Crystal & Space group & Theory & Volume [Å³ per atom] \\
\hline
orthorhombic YZn2Ga2 & No. 69 & r2SCAN+rVV10 & 18 \\